Calculated properties

With HSE, we obtain for a Se-for-O substitution (Se_O) in ZnGaInO₄ (P2/m) (with its cations ordered, on the O site with 1 Ga + 3 In neighbours at a mean 2.15 Å, net spin 1 μB at charge +1 and 0 μB at charge 0, in a metastable form at charge +1) (remark: one charge is never the lowest (negative U); such energies were too low in their lab check) a vertical photoluminescence energy for electron capture at charge +1 of 1.22 eV, a vertical photoionization energy for electron emission from charge state 0 of 2.91 eV, a vertical optical emission energy, defect to valence band, charge 0 before capture of 0.11 eV and a vertical hole photoionization energy of the defect in charge state +1 of 1.80 eV.